r2SCAN shifted to the HSE06 gap gives CsAlH2 in Cmcm a computed E<sub>onset</sub> − E<sub>g</sub> of 0.00 eV, an energy at which direct absorption first reaches 10 per micrometre of 1.59 eV and an ideal solar cell efficiency η (thickness L = 0.5 μm, direct absorption) of 33.1 %.
r2SCAN+rVV10 shifted to the HSE06 gap predicts that AgRuF<sub>7</sub> in #14 has a computed E<sub>onset</sub> − E<sub>g</sub> of 0.00 eV, an energy at which direct absorption first reaches 10 per micrometre of 2.67 eV, an absorption coefficient at 589 nm from direct transitions of 0.00 per μm and an ideal solar cell efficiency η (thickness L = 0.5 μm, direct absorption) of 9.4 %.